Calculated properties

| Crystal | Symmetry | Case | Functional | Formation enthalpy [eV atom⁻¹] |
|---|---|---|---|---|
| Sr₂MnCoO₆ | P4/mmm | - | GGA-PBEsol | -2.09 |
| Mg₂SnSe₆S | - | sheet | GGA-PBE | -0.47 |